Computed values

| Formula | Symmetry | Method | Total magnetic moment per atom [μ_B/atom] |
|---|---|---|---|
| RbLa2CuS4 | Cmcm | r²SCAN | 0.00 |
| Cu2MgSe2 | P-3m1 | HSEsol | 0.00 |
| KCrTe2 | P-3m1 | PBE | 0.00 |
| KCdSb | P4/nmm | r2SCAN+rVV10 | 0.00 |
| NaLaW2O8 | I4/m | r²SCAN | 0.00 |
| Na3VSe4 | I-43m | PBE | 0.00 |
| Na3BiO4 | P2/c | r²SCAN | 0.00 |
| MnCl2 (manganese dichloride) | C2/m | PBE | 0.00 |
| TiAsTe | Immm | r2SCAN+rVV10 | 0.00 |
| Pa3Au | Cccm | r²SCAN | 0.00 |
| 1T-zirconium diselenide | P-3m1 | optB86b-vdW | 0.00 |
| ScAu4Sn4 | P3m1 | r²SCAN | 0.00 |